First-principles data

Cl-doped amorphous Ga-Zn-O (one Cl_O, Ga:Zn = 1:2), charge -1, as a chloride ion, with two electrons trapped near it, with Cl bonded to Zn at 2.39 Å, Ga at 2.43 Å by r²SCAN (remark: a learned potential made the glass; in a larger cell the conduction band may take its electrons) => highest local vibrational mode frequency of the defect (harmonic, frozen host) 258 cm-1, AIM charge q(Cl) of that atom -0.68 e
AlRu in Pm-3m, rearranged defect that replaces one Al with O by r2SCAN + defect scattering theory (remark: not checked against measurements; it's magnetic in only some functionals) => dilute-limit defect resistivity per at.% 15.1 μΩ cm per at.%